a single Ru adatom on Co(0001) with Si in a quarter of its top layer was studied in RPBE (remark: the added element's arrangement is assumed), where its d_min(adatom–Co) at the saddle point of the lowest-energy hopping path equals 2.33 Å, its adatom height at the transition state of the easiest hop, relative to the clean surface's outermost atom equals 1.80 Å, its Bader charge at the saddle point of the lowest-barrier hop equals -0.04 e and its magnitude of the adatom's Hirshfeld spin moment at the transition state of the lowest-barrier hop equals 2.24 Bohr magnetons.
The N-vacancy pair (N_O–V_In) in IGZO in P2/m, monoclinic (Ga and Zn ordered in rows, charge 0, spin 1, on the In site with 6 O at a mean 2.19 Å and the O site with 1 Ga and 3 In at a mean 2.15 Å, about C1 symmetry, nucleus: N with 1 O at 1.23 Å, 1 Zn at 2.13 Å and 2 In at 2.36 to 2.45 Å, part of the defect and with the most spin) was studied in r²SCAN on HSE06 geometries (remark: in a test radical the isotropic part was over 25% off the all-electron value), where its ¹⁴N Fermi contact hyperfine constant equals 21.2 MHz and its dipolar hyperfine coupling T of ¹⁴N (A∥ = A_iso + 2T) equals -11.6 MHz.
the gas-phase reaction MoO2Br2 + Si(NH2)4 → MoO(OSi(NH2)3)(NH2)Br2 (second reactant: a molecular model of an amino group; surface modeled: silicon nitride) was studied in transition-state theory with Eckart tunneling on r²SCAN-D4//ωB97X-D3(BJ) (ωB97X-V for some structures) (remark: not checked against measurements; another of the model's groups binds in the highest saddle, which may lie too low; overstated, as the saddle lies below the reactants), where its log10 of the high-pressure-limit rate constant (cm³ molecule⁻¹ s⁻¹) at 100 °C equals -14.8, its log10 of the high-pressure-limit rate constant (cm³ molecule⁻¹ s⁻¹) at 200 °C equals -15.1, its log10 of the high-pressure-limit rate constant (cm³ molecule⁻¹ s⁻¹) at 300 °C equals -15.3 and its log10 of the high-pressure-limit rate constant (cm³ molecule⁻¹ s⁻¹) at 400 °C equals -15.4.
Within r²SCAN+rVV10, tris(acetylacetonato)ruthenium adsorbed on a full inhibitor layer of acetic acid (bound by AcOH + OH* → C2H3O2* + H2O; 0.7 per nm²) on methylated a-SiO₂ (SiOCH model) with 2.8 Si-CH₃ and 1.4 OH per nm² (1.45 nm² cell) (remark: not checked against measurements; crowded by its periodic images; one patch of a glass that a learned potential made; the slab may have a lower form) is found to have a non-dissociative adsorption energy (negative if bound) of -1.03 eV.
the N–V pair (neutral atoms, isolated) (lowest electronic state found, classical scattering by the repulsive part of the potential, by centre-of-mass energy) was studied in scalar-relativistic r²SCAN (remark: not checked against measurements), where its diffusion cross section at 100 eV equals 1.90 Å², its diffusion cross section at 300 eV equals 1.14 Å², its diffusion cross section at 1000 eV equals 0.531 Å² and its diffusion cross section at 3000 eV equals 0.215 Å².
Within PBE0-D3(BJ), the gas-phase reaction cyclo[C(CH2CH3)(SiH3)CHCHCHCH] → cyclo[CH(CH2CH3)CHCHCHCH] + SiH2 (remark: not checked against measurements) is found to have a ΔH_rxn at 298 K of 258.1 kJ mol⁻¹ and a reaction entropy ΔS at T = 298 K and p = 1 bar of 167 J/(mol K).
Within r²SCAN+rVV10, a vacuum-separated ZrO₂ (100) slab containing 8 cation planes and constructed from the tetragonal structure (space group P42/nmc) (indexed on a 3.6 × 3.6 × 5.2 Å cell, in-plane lattice relaxed, with areas as cut, bare) (remark: not checked against measurements; the film left that phase as it relaxed, and what it became depends on the search) is found to have a lower principal in-plane strain from the bulk's lattice (positive if tensile) of -5.34 %, a higher principal in-plane strain from the bulk's lattice (positive if tensile) of 4.04 % and an energy gained by relaxing the in-plane lattice of 113.6 meV per cation.
Within ωB97M-V//ωB97X-D3(BJ), the gas-phase dissociation GaPhCl2⁻ → GaPhCl + Cl⁻ (remark: not checked against measurements) is found to have a dissociation energy (T = 0 K) of 2.10 eV.
Within ωB97M-V//ωB97X-D3(BJ), the reaction HfFCl₃(g) + e⁻ → HfCl₃(g) + F⁻(g) (remark: not checked against measurements) is found to have a thermochemical threshold at 0 K of 3.52 eV.
Within HISS, near-interface V_O in a SiO₂/Si₃N₄ stack (5.1 Å into the amorphous SiO2 from interface 1, at a site bonded to 2 Si, Fermi level at the VBM of amorphous Si3N4, against O2 molecules) (remark: one site in one model; includes a wider rearrangement of the stack; not converged with the cell's size; not checked against measurements) is found to have a formation energy, charge state +2 of 2.99 eV.
An Au interstitial defect in monoclinic hafnium oxide in P2₁/c, monoclinic (net spin 1 μB at charge +2 and 0 μB at charge +1) was studied in hybrid DFT (HSE06) (remark: one charge is never the lowest (negative U); one vibration describes it poorly; the host also self-traps holes; such barriers missed their lab check, and real ones can be far lower), where its height of the crossing point above the initial-state minimum in the configuration coordinate diagram, hole capture at q = +1 equals 0.07 eV and its Marcus barrier for hole capture in charge state +1 equals 0.02 eV.
Within harmonic transition-state theory on r²SCAN+rVV10//rev-vdW-DF2, the reaction Ti(NH3)CpCl3* → Ti(HCl)(NH2)CpCl2* on N/Ti-terminated TiN(100) (remark: the same calculation in rev-vdW-DF2 missed its lab check on barriers; probably too high; only an estimate, as no saddle converged) is found to have a base-10 logarithm of the forward reaction rate constant in s⁻¹ at 200 °C of -16.9, a base-10 logarithm of the forward reaction rate constant in s⁻¹ at 300 °C of -11.2, a base-10 logarithm of the forward reaction rate constant in s⁻¹ at 400 °C of -7.2 and a common logarithm of the rate constant of the back reaction in s⁻¹ at 300 °C of -1.8.
polar Pca2₁ Hf₀.₅Zr₀.₅O₂ containing Y on 6.25% of cation sites together with compensating O-site vacancies on 1.56% of O sites ((111) film at +3% biaxial strain, one quasi-random Hf15Zr15Y2O63 cell, single domain, axis 1 the long one and 3 along the polarization as counted from fluorite) was studied in DFT-PBEsol (remark: not checked against measurements), where its stiffness tensor element c11 equals 224 GPa, its stiffness tensor element c22 equals 330 GPa, its stiffness tensor element c33 equals 340 GPa, its stiffness tensor element c23 equals 92 GPa, its stiffness tensor element c13 equals 53 GPa and its stiffness tensor element c12 equals 65 GPa.
Within PBEsol + Landauer transport, fcc-Ir(111)/S/fcc-Ir(111) with an interfacial S areal density of 12.1 nm⁻² (listed from the bottom up, close-packed rows parallel, the two leads aligned) (remark: the same calculation in r2SCAN missed its lab check on sharp joins of pure metals; an idealized interface) is found to have a RA of 0.832 fΩ m², an average probability of electron reflection of 61.2 % and a ballistic Landauer conductance per unit area of 0.7354 ×10¹⁵ S/m².
Within HSE06 ΔSCF on r²SCAN+rVV10 geometries, a surface O atom (bonded to H and Ge; level with the surface's top heavy atom; one of 4 alike) of Ge(100)-(2×1), with one OH and one H on each dimer, and every OH on the same side of the row is found to have an EB(O 1s) (E_vac = 0, calibrated to one experimental line) of 536.06 eV.
A Mn-for-Si substitution in 4H-silicon carbide (4H polytype, charge 0, spin 3/2, on the hexagonal site of Si, about C3v symmetry, nucleus: C with 4 Si at 1.87 to 1.89 Å, 4.76 Å from the atom with the most spin, mean of 3 alike) was studied in r²SCAN on HSE06 geometries (remark: may be spin-contaminated; in a test radical the isotropic part was over 25% off the all-electron value), where its A_iso(¹³C) equals 2.24 MHz and its dipolar ¹³C hyperfine coupling constant T (A∥ = a_iso + 2T) equals 0.35 MHz.
a 3-layer WS₂ nanosheet with mirror-symmetric AbA–BcB–AbA stacking (sites lettered from the bottom, anions in capitals, in an applied vertical field D/ε0, positive upward, atoms held fixed, steps are vacuum above minus below, without the applied field's own drop) was studied in r²SCAN+rVV10 (remark: not checked against measurements), where its electrostatic potential jump at a displacement field of 2 V/nm equals 3059.1 mV.
Within hybrid DFT (HSE06), Ti on Si's site in beta-Si3N4 in P63/m (remark: less sure for a partly filled d or f shell; the host's gap may be too narrow; this method missed its lab check) is found to have a (0/-1) defect level above the top of the valence band of 3.58 eV and a (0/-1) defect level below the bottom of the conduction band of 2.19 eV.
Within hybrid DFT (HSE06), a Pd-for-La substitution in hexagonal lanthanum oxide (with the pure elements as reservoirs) (remark: a hybrid suits this metal reservoir poorly; not checked against measurements) is found to have a ΔEf(q = -3) with the Fermi energy at the VBM of 16.65 eV.
Within r²SCAN-D4/SMD//B3LYP-D4 with no outer waters, the aqueous conversion of C5H2F6O2 (singlet, closed by a hydrogen bond from an acidic OH to another of its oxygens, protonated at carbonyl O) to C5H2F6O2 (singlet, protonated at C) (ligand, in any protonation state: hexafluoroacetylacetonate) (remark: not checked against measurements) is found to have a standard Gibbs free energy change at 25 °C of 24.6 kJ mol⁻¹.
Within DFT (r2SCAN), C on Si's site next to interstitial N in diamond cubic Si in Fd-3m (in its lowest form at each charge) is found to have a minimum principal component of the elastic dipole tensor, charge state +1, Fermi level at the valence band maximum (positive for expansion) of -22.6 eV, a P2 (principal elastic dipole components ordered P1 ≤ P2 ≤ P3, positive = expansive), q = +1, EF = E_VBM of -10.1 eV and a largest principal value of the elastic dipole tensor in charge state +1 with the Fermi level at the VBM (positive for lattice expansion) of 0.0 eV.
Within rev-vdW-DF2, Al(hfac)(CH3)2 adsorbed on Cu(111) (hfac: hexafluoroacetylacetonate) (remark: this method missed its lab check on binding energies) is found to have an adsorption Gibbs free energy ΔG_ads(T, p) at T = 200 °C and p = 10 Pa, harmonic approximation of 0.76 eV, an adsorption Gibbs free energy ΔG_ads(T, p) at T = 300 °C and p = 10 Pa, harmonic approximation of 1.03 eV and an adsorption Gibbs free energy ΔG_ads(T, p) at T = 400 °C and p = 10 Pa, harmonic approximation of 1.30 eV.
Within rev-vdW-DF2 on r²SCAN+rVV10 geometries, one N2 molecule in amorphous sp² network of BN (at one cell's lowest site, centred 3.06 Å from the nearest atom of the undisturbed glass, closest contact N to N 3.09 Å) (remark: not checked against measurements; the glass is a bond-switching model; for the intact gas, which may also react with the glass) is found to have an incorporation energy relative to the isolated gas species (negative if bound) of -0.33 eV.
Within RPBE//rev-vdW-DF2, the reaction Ta((CH3)3CN)(N(CH3)2)3(g) + 2 SiCl4(g) + 1/2 H2(g) → TaSi2(s) + CH3C(CH2)CH3(g) + 2 CH3NCH2(g) + 2 HCN(g) + 8 HCl(g) (remark: this method missed its lab check, putting depositions too far uphill) is found to have a ΔE_elec of reaction of 10.94 eV, a ΔrG at 200 °C, pi = 1 bar for every gas of 3.09 eV, a ΔrG at 300 °C, pi = 1 bar for every gas of 1.68 eV and a ΔrG at 400 °C, pi = 1 bar for every gas of 0.27 eV.
Within DFT (r2SCAN), a free-standing (110) slab, 0.75 nm thick, of cobalt disilicide in Fm3̄m, cubic (4 atomic layers, 300 K, current along [1-10], by projection on atomic spheres) is found to have a proportion of the total ballistic conductance G_bal on the Co and Si atoms of plane 1 from the top of 29.9 % and a proportion of the total ballistic conductance G_bal on the Co and Si atoms of plane 2 from the top of 20.1 %.
Within DFT (r2SCAN), Cl substituting for Mo at the coincidence interface of tetragonal MoSi2(110) with N-terminated wurtzite AlN(000-1) (most stable site, one solute atom per 0.71 nm², matched at 4:9 surface cells, rotated by 0.1°, AlN strained by -2.8% and -3.1%) (remark: an idealized interface, with no sites tried inside the AlN) is found to have a nearest Si neighbor distance of the Cl solute of 2.21 Å, a nearest Mo neighbor distance of the Cl solute of 2.56 Å, a nearest N neighbor distance of the Cl solute of 2.58 Å, a Bader charge of the Cl solute of -0.75 e and a Voronoi atomic volume of segregated Cl of 19.0 Å^3.
gaseous Sc(MeCp)⁺ (doublet, cation of: (methylcyclopentadienyl)scandium) was studied in ωB97X-D3(BJ), where its shortest central atom–ligand distance d(Sc–C) equals 2.315 Å and its center-to-ligand d_max(Sc–C) equals 2.406 Å.
Within BEEF-vdW on rescaled rev-vdW-DF2 geometries, O out-diffusion at the Al-terminated θ-CuAl₂(001) surface (the most weakly bound atom of an adsorbed layer of 5.5 O atoms/nm² (4 per cell), with the others left on the surface, from its most stable site up to 2.15 Å deep to that on the surface) (remark: not checked against measurements) is found to have an overall activation energy (no ZPE) of 0.84 eV.
The reaction Sc* + 3 F* + 2 PMe3(g) → Sc vacancy + ScF3(PMe3)2(g) at a top Sc atom (originally bonded to 5 F) on ScF3(100) at its fivefold site (1.62 nm² cell) was studied in HSE06-D3(BJ)//r²SCAN+rVV10 (remark: not checked against measurements; the vacancy's form may be peculiar to r2SCAN+rVV10), where its ΔE_rxn per atom removed (overall reaction) equals 3.59 eV.
Within harmonic transition-state theory on optB88-vdW//rev-vdW-DF2, the reaction Rh(acac)(CO)* → Rh(acac)* + CO* on Rh(211) (acac: acetylacetonate) (remark: the same calculation in rev-vdW-DF2 missed its lab check on barriers) is found to have a base-10 logarithm of the forward reaction rate constant in s⁻¹ at 200 °C of 8.1, a base-10 logarithm of the forward reaction rate constant in s⁻¹ at 300 °C of 8.8, a base-10 logarithm of the forward reaction rate constant in s⁻¹ at 400 °C of 9.3 and a log10 of the site-normalized backward rate constant in s⁻¹ at unit coverages, 300 °C of 8.0.
wz-AlN with a cation-site Y concentration of 33.3% ((0001) film at -1% biaxial strain, one quasi-random Al32Y16N48 cell) was studied in DFT (LDA) (remark: the same calculation in r2SCAN+rVV10 missed its lab check), where its high-frequency dielectric constant perpendicular to the c axis equals 5.63 and its ε∞,∥ equals 5.71.
An O atom (bonded to 1 In and 3 Zn at 1.92 to 2.14 Å) in amorphous oxide with a metal composition of In:Ga:Zn = 5:1:6 (defect-free, quenched sample 2) was studied in HSE06 on r²SCAN geometries (remark: such values missed their lab check; a learned potential made the glass), where its ¹⁷O quadrupole coupling constant (C_Q) equals -3.45 MHz.